First-principles data

Compound	Space group	Case	Functional	Remark	Result
MoZr₂Ta₂P₅	#187	-	GGA-PBEsol	-	density of states within about 0.2 eV of the Fermi level 0.590 states/eV per atom; shear modulus (Hill average) 103.8 GPa; Young's modulus (Hill average) 261.4 GPa; elastic constant C11 253.9 GPa; elastic constant C12 112.4 GPa; elastic constant C13 140.3 GPa
HfTiSi	P-62m	-	BLYP	-	density of states within about 0.2 eV of the Fermi level 0.657 states/eV per atom
Au₃Ti₂	#129	-	LDA	-	density of states within about 0.2 eV of the Fermi level 0.656 states/eV per atom; spin polarisation near the Fermi level 9.49 %; largest spin moment on one atom 0.155 μB
InAgPdCo	#47	+4.5% shear strain between [001] and [010]	GGA-PBEsol	doubtful: it relaxed to a cell whose proportions differ from the given one's by over 8%	density of states within about 0.2 eV of the Fermi level 0.959 states/eV per atom; mean Fermi velocity 1.979 10⁵ m/s; spin polarisation near the Fermi level -72.40 %; largest spin moment on one atom 1.214 μB; energy relative to the unstrained cell 5.386 meV/atom; shear stress 2.480 GPa
Nb2Si	P63/mmc	-	LDA	-	density of states within about 0.2 eV of the Fermi level 0.828 states/eV per atom
Sc₂PO	#166	-	optB88-vdW	-	density of states within about 0.2 eV of the Fermi level 0.372 states/eV per atom; mean Fermi velocity 5.182 10⁵ m/s
NiSrGe₃	#107	-	r2SCAN+rVV10	-	density of states within about 0.2 eV of the Fermi level 0.319 states/eV per atom
Al₂Pt₃Mo	#123	-	rSCAN	-	density of states within about 0.2 eV of the Fermi level 0.467 states/eV per atom